crystal & system & method & remark & molecular E_ads, negative for exothermic adsorption [eV] \\
\hline
a-HfO2 (6.7 OH/nm²) & trichloro(cyclopentadienyl)hafnium adsorbed on a full inhibitor layer of aniline (bound by aniline + OH* → C6H6N* + H2O; 4.2 per nm²), less one molecule per cell,, 1.19 nm² surface unit cell & HSE06-D3(BJ)//r2SCAN+rVV10 & not checked against measurements; one patch of a glass that a learned potential made & -0.93 \\
bare TiN(100) & Mo(CO)6 adsorbed on a full inhibitor layer of methanesulfonic acid (bound by MeSO3H → CH3SO3* + ½ H2; 5.6 per nm²), 1.78 nm² cell & r2SCAN+rVV10 & not checked against measurements & -0.36 \\
clean W(110) & tris(methylcyclopentadienyl)yttrium adsorbed on a full inhibitor layer of (dimethylamino)trimethylsilane (bound by SiMe3(NMe2) → SiC5H14N* + ½ H2; 2.0 per nm²), less one molecule per cell,, 1.48 nm² surface unit cell & optB88-vdW//r2SCAN+rVV10 & not checked against measurements & -2.29 \\
a-InGaZnO4 (6.9 OH/nm²) & bis(cyclopentadienyl)ruthenium adsorbed, 1.16 nm² surface unit cell & HSE06-D3(BJ)//r2SCAN+rVV10 & not checked against measurements; one patch of a glass that a learned potential made; the slab has a lower form & -1.09 \\
a-SiO2 (4.1 OH/nm²) & bis(N,N'-diisopropylacetamidinato)manganese adsorbed on a full inhibitor layer of (dimethylamino)trimethylsilane (bound by SiMe3(NMe2) + H* → SiC3H9* + C2H7N; 2.8 per nm²), less one molecule per cell,, 1.45 nm² surface unit cell & rev-vdW-DF2//r2SCAN+rVV10 & not checked against measurements; crowded by its periodic images; one patch of a glass that a learned potential made; the slab has a lower form & -0.81 \\
clean Cu(111) & H2O adsorbed on a full inhibitor layer of thiophene (bound by thiophene → C4H3S* + ½ H2; 4.7 per nm²), 1.48 nm² surface unit cell & RPBE//r2SCAN+rVV10 & r2SCAN+rVV10 missed its lab check on layers' densities and losses; includes a rearrangement of the surface; the reference surface relaxed to a lower form & 0.04 \\
clean Ru(0001) & tricarbonyl(trimethylenemethane)ruthenium adsorbed on a full inhibitor layer of phenol (bound by phenol → C6H5O* + ½ H2; 2.5 per nm²), less one molecule per cell,, 1.57 nm² surface unit cell & optB88-vdW//r2SCAN+rVV10 & not checked against measurements & -3.35 \\
Si(110), with one H on each top Si atom & MoOCl4 adsorbed, 1.25 nm² cell & rev-vdW-DF2//r2SCAN+rVV10 & not checked against measurements; an electron probably moves on adsorption & -0.62 \\
a-Al2O3 (7.2 OH/nm²) & H2 adsorbed on a full inhibitor layer of 1-octanethiol (bound by OctSH + OH* → C8H17S* + H2O; 4.5 per nm²), 1.11 nm² surface unit cell & rev-vdW-DF2//r2SCAN+rVV10 & r2SCAN+rVV10 missed its lab check on layers' densities and losses; one patch of a glass that a learned potential made; the slab has a lower form & -0.04 \\